crystal	case	method	remark	result
bare TiSi2 (001) substrate (C54 phase)	Cl atom (in AlCl3; bonded to Al, and to Ti of the surface; one of 3 alike) of reacted AlCl3 (inserted into a surface bond), θ = 0.64 nm⁻²	r²SCAN+rVV10	the thin slab distorts; the surface is metastable, as it has a lower form; other products may be lower	chlorine–aluminum bond length 2.32 angstrom; interatomic distance of the Cl-Ti bond (adsorbate to substrate) 2.51 angstrom; perpendicular height above the outermost heavy atom of the adsorbate-free substrate 2.3 angstrom
gaseous GaHBr2	name: dibromohydridogallium	B2GP-PLYP-D3(BJ)//ωB97X-D3(BJ)	-	vertical ionisation energy (VIE) 10.59 eV